Compound  System  Functional  Remark  Mean static electronic polarizability [Å³]
gaseous Ta(NtBu)(NEt2)3  name: (tert-butylimido)tris(diethylamido)tantalum (TBTDET)  ωB97M-V without VV10//ωB97X-D3(BJ)  not checked against measurements  41.4
gaseous Zr(MeCp)  name: (methylcyclopentadienyl)zirconium  ωB97M-V without VV10//ωB97X-D3(BJ)  not checked against measurements; a ground state's spin is unsure  32.4
gaseous Zn(allyl)  name: (allyl)zinc  ωB97M-V without VV10//ωB97X-D3(BJ)  not checked against measurements  12.9
gaseous Ta(SH)4  name: tetrakis(sulfanyl)tantalum  ωB97M-V without VV10//ωB97X-D3(BJ)  not checked against measurements  19.9
gaseous CuCp(OH2)  name: aqua(cyclopentadienyl)copper  ωB97M-V without VV10//ωB97X-D3(BJ)  not checked against measurements  12.7
gaseous Ni(PF3)  name: (trifluorophosphine)nickel  ωB97M-V without VV10//ωB97X-D3(BJ)  not checked against measurements  8.01
gaseous B(OMe)  name: methoxoboron  ωB97M-V without VV10//ωB97X-D3(BJ)  not checked against measurements  5.65
gaseous AlF3(thf)  name: trifluoro(tetrahydrofuran)aluminium  ωB97M-V without VV10//ωB97X-D3(BJ)  not checked against measurements  10.4
gaseous SiOBr  name: bromooxosilicon  ωB97M-V without VV10//ωB97X-D3(BJ)  not checked against measurements  7.90
gaseous Nb(NEt2)3  name: tris(diethylamido)niobium  ωB97M-V without VV10//ωB97X-D3(BJ)  not checked against measurements  34.1
gaseous LaCl3(NH3)  name: amminetrichlorolanthanum  ωB97M-V without VV10//ωB97X-D3(BJ)  not checked against measurements  14.8
gaseous MoOFCl  name: chlorofluorooxomolybdenum  ωB97M-V without VV10//ωB97X-D3(BJ)  not checked against measurements  7.98
gaseous Al(nPr)Cl2  name: dichloro(propyl)aluminium  ωB97M-V without VV10//ωB97X-D3(BJ)  not checked against measurements  13.2
gaseous TiCl4(CO)  name: carbonyltetrachlorotitanium  ωB97M-V without VV10//ωB97X-D3(BJ)  not checked against measurements  16.1
gaseous FeBr  name: iron monobromide  ωB97M-V without VV10//ωB97X-D3(BJ)  not checked against measurements; a ground state's spin is unsure  9.69
gaseous SiMe2(OiPr)  name: isopropoxodimethylsilicon  ωB97M-V without VV10//ωB97X-D3(BJ)  not checked against measurements  15.0
gaseous IrMe(CO)4  name: tetracarbonyl(methyl)iridium  ωB97M-V without VV10//ωB97X-D3(BJ)  not checked against measurements  16.6
gaseous GeCl2(PH3)  name: dichloro(phosphine)germanium  ωB97M-V without VV10//ωB97X-D3(BJ)  not checked against measurements  13.9
gaseous Se(OH)2  name: dihydroxoselenium  ωB97M-V without VV10//ωB97X-D3(BJ)  not checked against measurements  5.72
gaseous CrOBr2  name: dibromooxochromium  ωB97M-V without VV10//ωB97X-D3(BJ)  not checked against measurements  11.9
gaseous Zn(OAc)  name: (acetato)zinc  ωB97M-V without VV10//ωB97X-D3(BJ)  not checked against measurements  9.39
gaseous AlI3  name: aluminium triiodide  ωB97M-V without VV10//ωB97X-D3(BJ)  not checked against measurements  19.4
gaseous Hf(NEt2)3  name: tris(diethylamido)hafnium  ωB97M-V without VV10//ωB97X-D3(BJ)  not checked against measurements  34.7
gaseous Si(OMe)4  name: tetramethoxysilane  ωB97M-V without VV10//ωB97X-D3(BJ)  not checked against measurements  13.1
gaseous GeF(OH)3  name: fluorotrihydroxygermane  ωB97M-V without VV10//ωB97X-D3(BJ)  not checked against measurements  6.02
gaseous GeO(OH)2  name: dihydroxooxogermanium  ωB97M-V without VV10//ωB97X-D3(BJ)  not checked against measurements  5.98
gaseous Sn(CH2Ph)Cl3  name: (benzyl)trichlorotin  ωB97M-V without VV10//ωB97X-D3(BJ)  not checked against measurements  24.1
gaseous GaMe(SMe)  name: (methanethiolato)(methyl)gallium  ωB97M-V without VV10//ωB97X-D3(BJ)  not checked against measurements  13.0
gaseous PtCl(CO)  name: carbonylchloroplatinum  ωB97M-V without VV10//ωB97X-D3(BJ)  not checked against measurements  9.58
gaseous GeF3Br  name: bromotrifluorogermane  ωB97M-V without VV10//ωB97X-D3(BJ)  not checked against measurements  7.16
gaseous Ir(C2H4)(CO)  name: carbonyl(ethylene)iridium  ωB97M-V without VV10//ωB97X-D3(BJ)  not checked against measurements  12.6
gaseous Ru(PhEt)(C4H6)  name: (butadiene)(ethylbenzene)ruthenium  ωB97M-V without VV10//ωB97X-D3(BJ)  not checked against measurements  24.5